{"formula": "CaPtF6", "sg": "R-3", "xc": "r²SCAN", "elastic constant C15 [GPa]": -7.5}
{"formula": "BaHf₄Se₈", "sg": "R-3m, no. 166", "xc": "r2SCAN+rVV10", "atomic volume [Å³/atom]": 29.1}
{"formula": "NdScSi", "sg": "I4/mmm, no. 139", "xc": "r²SCAN", "E_form [eV per atom]": -0.71}
{"formula": "Ba2LaBiO6", "sg": "Fm-3m", "xc": "r²SCAN", "atomic volume [Å³/atom]": 17.3}